DFT results

RPBE predicts that HfO5W in Pmn21 (remark: doubtful) has a hole mass (harmonic mean over directions) of 3.522 m_e.

LDA predicts that AlGaNP in P3m1 (remark: without LO-TO splitting) has a highest zone-center phonon of 671 cm-1.